Calculated properties

r2SCAN+rVV10 shifted to the HSE06 gap gives NaCdBr3 (space group R-3) a photon energy hν at the 1 per micron onset of direct absorption of 4.35 eV, a calculated offset of the absorption onset above the band gap of 0.16 eV, a photon energy hν at the 10 per micron onset of direct absorption of 4.99 eV, a direct absorption coefficient at 589 nm of 0.00 per μm and a η_max of an ideal 0.5 μm thick solar cell (direct transitions only) of 0.0 %. r2SCAN+rVV10 shifted to the HSE06 gap gives BaSb2F12 (space group P-1) a photon energy hν at the 1 per micron onset of direct absorption of 7.51 eV, a calculated offset of the absorption onset above the band gap of 0.13 eV, a photon energy hν at the 10 per micron onset of direct absorption of 7.95 eV, a direct absorption coefficient at 589 nm of 0.00 per μm and a η_max of an ideal 0.5 μm thick solar cell (direct transitions only) of 0.0 %. r2SCAN shifted to the HSE06 gap gives Sr2Cu5F14 (space group C2/c) a photon energy hν at the 1 per micron onset of direct absorption of 4.70 eV, a calculated offset of the absorption onset above the band gap of 0.24 eV, a photon energy hν at the 10 per micron onset of direct absorption of 5.05 eV, a direct absorption coefficient at 589 nm of 0.00 per μm and a η_max of an ideal 0.5 μm thick solar cell (direct transitions only) of 0.0 %. r2SCAN+U shifted to the HSE06 gap predicts that hexagonal lithium manganese borate has a photon energy hν at the 1 per micron onset of direct absorption of 5.06 eV, a calculated offset of the absorption onset above the band gap of 0.85 eV, a photon energy hν at the 10 per micron onset of direct absorption of 6.25 eV, a direct absorption coefficient at 589 nm of 0.00 per μm and a η_max of an ideal 0.5 μm thick solar cell (direct transitions only) of 0.0 %. r2SCAN+rVV10 shifted to the HSE06 gap predicts that K2NdP2S7 (space group P21/c) (remark: 4f levels left out) has a photon energy hν at the 1 per micron onset of direct absorption of 3.66 eV, a calculated offset of the absorption onset above the band gap of 0.36 eV, a photon energy hν at the 10 per micron onset of direct absorption of 4.16 eV, a direct absorption coefficient at 589 nm of 0.00 per μm and a η_max of an ideal 0.5 μm thick solar cell (direct transitions only) of 1.1 %. r2SCAN shifted to the HSE06 gap gives BaPu2F8 (space group P-1) a photon energy hν at the 1 per micron onset of direct absorption of 3.57 eV, a calculated offset of the absorption onset above the band gap of 0.01 eV, a photon energy hν at the 10 per micron onset of direct absorption of 3.59 eV, a direct absorption coefficient at 589 nm of 0.00 per μm and a η_max of an ideal 0.5 μm thick solar cell (direct transitions only) of 0.9 %. r2SCAN shifted to the HSE06 gap predicts that K3Sc2RhO6 (space group C2/m) has a photon energy hν at the 1 per micron onset of direct absorption of 4.04 eV, a calculated offset of the absorption onset above the band gap of 0.11 eV, a photon energy hν at the 10 per micron onset of direct absorption of 4.14 eV, a direct absorption coefficient at 589 nm of 0.00 per μm and a η_max of an ideal 0.5 μm thick solar cell (direct transitions only) of 0.0 %. r2SCAN+U shifted to the HSE06 gap gives KUSiO5 (space group C2/c) a photon energy hν at the 1 per micron onset of direct absorption of 4.94 eV, a calculated offset of the absorption onset above the band gap of 1.01 eV, a photon energy hν at the 10 per micron onset of direct absorption of 5.18 eV, a direct absorption coefficient at 589 nm of 0.00 per μm and a η_max of an ideal 0.5 μm thick solar cell (direct transitions only) of 0.0 %.